First-principles data

Formula & Space group & Functional & Result \\
\hline
rhombohedral TiVO3 & R3c, No. 161 & r²SCAN+U+rVV10 & crystal density 4.72 g cm⁻³; energy above the lowest-energy combination of other phases 15 meV atom⁻¹ \\
tetragonal K2LiMnF6 & I4/mmm, No. 139 & HSE06 & band gap narrowing due to parallel spin alignment (HSE06) 0.19 eV; Eg (HSE06, FM) 3.46 eV \\